First-principles data

| crystal | symmetry | functional | result |
|---|---|---|---|
| triclinic AgAlBr2Cl2 | P1 | r²SCAN+rVV10 | band centre from the valence band top (filled shells, Cl 3p) -2.60 eV |
| trigonal KMgInCl6 | P-31c | r²SCAN+rVV10 | band centre from the valence band top (filled shells, Cl 3p) -1.06 eV |
| orthorhombic RbBi3S5 | Pnma | r²SCAN+rVV10 | band centre from the valence band top (filled shells, S 3p) -1.99 eV |
| rhombohedral K2TlSbI6 | R3 | r²SCAN+rVV10 | band centre from the valence band top (filled shells, Sb 5s) -8.63 eV; electrons per atom (filled shells, Sb 5p) 2.4; electrons per atom (filled shells, I 5p) 5.4; band centre from the valence band top (filled shells, I 5p) -1.98 eV |
| SrPb5Te6 | C2/m | r²SCAN+rVV10 | band centre from the valence band top (filled shells, Te 5p) -1.74 eV |
| trigonal BiCdInBr6 | P-31c | r²SCAN+rVV10 | band centre from the valence band top (filled shells, In 5s) -2.28 eV; electrons per atom (filled shells, In 5p) 0.8; electrons per atom (filled shells, Br 4p) 5.4; band centre from the valence band top (filled shells, Br 4p) -2.56 eV |
| rhombohedral TlAg2BiI6 | R3 | r²SCAN+rVV10 | band centre from the valence band top (filled shells, Bi 6s) -10.85 eV; electrons per atom (filled shells, Bi 6p) 2.3; electrons per atom (filled shells, I 5p) 5.3; band centre from the valence band top (filled shells, I 5p) -2.14 eV |
| monoclinic Rb3Bi2Br9 | P21/c | r²SCAN+rVV10 | band centre from the valence band top (filled shells, Br 4p) -1.40 eV |
| trigonal YCuSeS | P3m1 | r²SCAN | band centre from the valence band top (filled shells, S 3p) -3.23 eV |
| trigonal CsInSnBr6 | P312 | r²SCAN+rVV10 | band centre from the valence band top (filled shells, Sn 5s) -4.61 eV; electrons per atom (filled shells, Sn 5p) 1.4; electrons per atom (filled shells, Br 4p) 5.4; band centre from the valence band top (filled shells, Br 4p) -2.06 eV |
| monoclinic TlAgHgS2 | C2/m | r²SCAN+rVV10 | band centre from the valence band top (filled shells, Hg 5d) -7.13 eV; electrons per atom (filled shells, S 3p) 4.9; band centre from the valence band top (filled shells, S 3p) -2.93 eV |
| CsInBr3 | P-1 | r²SCAN+rVV10 | band centre from the valence band top (filled shells, Br 4p) -1.41 eV |
| Cs3SrIn3I8 | R-3m | r²SCAN+rVV10 | band centre from the valence band top (filled shells, I 5p) -1.75 eV |
| Rb7NbAs4 | Pmn21 | r²SCAN+rVV10 | band centre from the valence band top (filled shells, As 4p) -1.11 eV |
| monoclinic Cs2KAcCl6 | P21/c | r²SCAN+rVV10 | band centre from the valence band top (filled shells, Ac 5f) -0.55 eV; electrons per atom (filled shells, Cl 3p) 5.6; band centre from the valence band top (filled shells, Cl 3p) -0.52 eV |
| monoclinic HfTeSe | C2/m | r²SCAN+rVV10 | band centre from the valence band top (filled shells, Se 4p) -3.52 eV |
| monoclinic K3US4 | P2/c | r²SCAN+rVV10 | band centre from the valence band top (filled shells, S 3p) -1.62 eV |
| monoclinic K2Th2SnTe6 | C2/m | r²SCAN+rVV10 | band centre from the valence band top (filled shells, Sn 5s) -5.21 eV; electrons per atom (filled shells, Sn 5p) 1.8; electrons per atom (filled shells, Te 5s) 1.7; band centre from the valence band top (filled shells, Te 5s) -10.15 eV; electrons per atom (filled shells, Te 5p) 4.6; band centre from the valence band top (filled shells, Te 5p) -1.68 eV |
| orthorhombic KTlTe | Pnma | r²SCAN+rVV10 | band centre from the valence band top (filled shells, Te 5s) -9.71 eV; electrons per atom (filled shells, Te 5p) 4.8; band centre from the valence band top (filled shells, Te 5p) -1.05 eV |
| monoclinic RbIn5Br6 | C2/m | r²SCAN+rVV10 | band centre from the valence band top (filled shells, Br 4p) -3.03 eV |
| cubic AgBi5Te8 | F-43m | r²SCAN+rVV10 | band centre from the valence band top (filled shells, Te 5s) -10.50 eV; electrons per atom (filled shells, Te 5p) 4.4; band centre from the valence band top (filled shells, Te 5p) -1.95 eV |
| Rb3NaPa2Te6 | C2/m | r²SCAN+rVV10 | band centre from the valence band top (filled shells, Te 5s) -10.58 eV; electrons per atom (filled shells, Te 5p) 4.7; band centre from the valence band top (filled shells, Te 5p) -2.20 eV |
| RbSnGeCl5 | C2/c | r²SCAN+rVV10 | band centre from the valence band top (filled shells, Ge 4s) -6.15 eV; electrons per atom (filled shells, Ge 4p) 1.6; electrons per atom (filled shells, Cl 3p) 5.5; band centre from the valence band top (filled shells, Cl 3p) -2.92 eV |
| rhombohedral Sb2Te2Se | R3m | r²SCAN+rVV10 | band centre from the valence band top (filled shells, Te 5p) -2.80 eV; electrons per atom (filled shells, Se 4p) 4.4; band centre from the valence band top (filled shells, Se 4p) -2.97 eV |
| monoclinic Rb3Ac2ScTe6 | C2/m | r²SCAN+rVV10 | band centre from the valence band top (filled shells, Ac 5f) -2.13 eV; electrons per atom (filled shells, Te 5s) 1.7; band centre from the valence band top (filled shells, Te 5s) -9.66 eV; electrons per atom (filled shells, Te 5p) 4.8; band centre from the valence band top (filled shells, Te 5p) -1.31 eV |
| tetragonal Sr4GeTe5 | I4 | r²SCAN+rVV10 | band centre from the valence band top (filled shells, Te 5p) -1.39 eV |
| tetragonal Rb2MgGeTe4 | I-42m | r²SCAN+rVV10 | band centre from the valence band top (filled shells, Te 5s) -10.03 eV; electrons per atom (filled shells, Te 5p) 4.8; band centre from the valence band top (filled shells, Te 5p) -1.39 eV |
| monoclinic Ac2HgS4 | C2/m | r²SCAN+rVV10 | band centre from the valence band top (filled shells, S 3p) -1.43 eV |
| trigonal LiCeCuP2 | P3m1 | r²SCAN | band centre from the valence band top (filled shells, P 3p) -2.15 eV |
| monoclinic RbBiBeS3 | P21/m | r²SCAN+rVV10 | band centre from the valence band top (filled shells, S 3p) -2.06 eV |
| rhombohedral Rb2CdU3S8 | R3m | r²SCAN+rVV10 | band centre from the valence band top (filled shells, U 5f) -0.99 eV; electrons per atom (filled shells, S 3p) 4.6; band centre from the valence band top (filled shells, S 3p) -2.93 eV |
| monoclinic Ba2SnTe4 | P21/c | r²SCAN+rVV10 | band centre from the valence band top (filled shells, Te 5s) -10.48 eV; electrons per atom (filled shells, Te 5p) 4.8; band centre from the valence band top (filled shells, Te 5p) -1.85 eV |